Computed values

When ZrSnSi$_{2}$SO$_{7}$ (space group Cm) is calculated with DFT (PBE), the electron band mass is 0.54 m₀.

When Zr$_{2}$SnGeSi$_{2}$N$_{8}$ (space group Pm) is calculated with DFT (PBEsol), the electron band mass is 0.37 m₀.

When Al6SbP2As3 (space group P31m) is calculated with DFT (PBEsol), the electron band mass is 0.30 m₀.

We ran DFT (PBE) on ZnZrO$_{3}$ (space group C2/m) and found that its electron band mass is 0.44 m₀.